Calculated properties

Crystal & Symmetry & System & Theory & Remark & Substitutional energy [eV] \\
\hline
CuPt-ordered InAs$_{0.5}$Sb$_{0.5}$ & - & Se substituting for Sb, 1 in 7 & r²SCAN & - & -0.42 \\
ScGaO$_{3}$ (scandium gallium oxide) & Cm, monoclinic & Hg substituting for Sc (6-fold site), 1 in 6 & GGA-PBE & - & 8.99 \\
ordered In$_{1.5}$Al$_{0.5}$O$_{3}$ & R3, rhombohedral & Sn substituting for In (site 1 of 3), 1 in 12 & DFT-LDA & - & 0.86 \\
Sr$_{2}$ZnMoO$_{6}$ (strontium zinc molybdenum oxide) & I4/m, tetragonal & vanadium substituting for Mo, 1 in 4 & r²SCAN+D3(BJ)-ATM & - & 0.95 \\
ScAlAs$_{2}$ (scandium aluminum arsenide) & R$\bar{3}$m, rhombohedral & Sn substituting for Al, 1 in 7 & PET-MAD-S 1.6 (machine-learned potential) & - & 1.08 \\
ordered Hg$_{0.5}$Zn$_{0.5}$S$_{0.5}$Te$_{0.5}$ & Pmm2, orthorhombic & Al substituting for Zn, 1 in 8 & MACE-MPA-0+D3(BJ) (machine-learned potential) & - & -0.01 \\
Al$_{4}$C$_{3}$ (aluminum carbide) & C2/m, monoclinic & Pb substituting for Al (site 1 of 2), under +1.2% of biaxial strain in the (11-20) plane, 1 in 16 & AM05 & doubtful: it includes the strain energy of another functional's geometry & 5.16 \\
orthorhombic MgGeN2 & Pna21 & In substituting for Mg, 1 in 8 & SevenNet-0 (machine-learned potential) & - & 2.40 \\
ordered Mg$_{0.4}$Zn$_{0.6}$O & C2/m, monoclinic & F substituting for O (site 1 of 3), 1 in 15 & GGA-PBE & - & 0.55 \\
ordered W$_{0.75}$Mo$_{0.25}$Si$_{2}$ & Cmmm, orthorhombic & Ga substituting for Si (next to 1 Mo, 5 Si and 4 W), 1 in 24 & r²SCAN & - & 0.53 \\
M'-yttrium tantalate & - & La substituting for Y, 1 in 4 & PET-OMat-S (machine-learned potential) & - & 0.30 \\
fluorite calcium fluoride & - & O substituting for F, 1 in 32 & SevenNet-0 (machine-learned potential) & - & 3.56 \\
LaAgPbSb (lanthanum silver lead antimonide) & P4/nmm, tetragonal & Cd substituting for Ag, 1 in 8 & GGA-PBE & - & -0.16 \\
Cd3SSeTe & P3m1 & As substituting for S (site 2 of 2), 1 in 6 & MACE-MPA-0 (machine-learned potential) & - & 1.14 \\
Ta$_{2}$O$_{5}$ (tantalum pentoxide) & Cmmm, orthorhombic & As substituting for O (site 3 of 3), 1 in 20 & GGA-PBE & - & 6.59 \\
ordered SnS$_{1.5}$Se$_{0.5}$ & P3m1, trigonal & P substituting for Se, 1 in 4 & PBEsol+D3(BJ) & doubtful: it includes the strain energy of another functional's geometry & 1.87 \\
β-silicon nitride & - & Ga substituting for Si, 1 in 12 & PBE+D3 & doubtful: it includes the strain energy of another functional's geometry & 3.35 \\
ordered YSc$_{0.5}$Al$_{0.5}$N$_{2}$ & R$\bar{3}$m, rhombohedral & C substituting for N (next to 3 Al and 3 Y), 1 in 16 & r²SCAN & - & 3.59 \\
ordered Hf$_{0.5}$Zr$_{0.5}$W$_{0.5}$Mo$_{1.5}$ & R3m, rhombohedral & Fe substituting for Mo, 1 in 12 & RPBE & doubtful: it includes the strain energy of another functional's geometry & 0.33 \\
ordered Ge$_{0.5}$Si$_{0.5}$C & P$\bar{4}$m2, tetragonal & Sb substituting for Ge, 1 in 8 & PET-OMat-S (machine-learned potential) & - & 2.05 \\
LaB$_{4}$C$_{2}$ & Amm2, orthorhombic & Cl substituting for C, 1 in 8 & r²SCAN & doubtful: it includes the strain energy of another functional's geometry & 0.61 \\
SnSi3C2Ge2 & Pmm2 & P substituting for Ge (2-fold site), under +3% of biaxial strain in the (001) plane (on the ordered crystal's own axes), 1 in 8 & PET-MAD-S 1.6 (machine-learned potential) & - & -0.26 \\
ZrSSe & Imma, orthorhombic & Cl substituting for Se, 1 in 8 & r²SCAN & - & -0.79 \\
Sc2Au2SnGe & P-4m2 & Mn substituting for Sc (site 2 of 2), 1 in 8 & GGA-PBEsol & - & 2.95 \\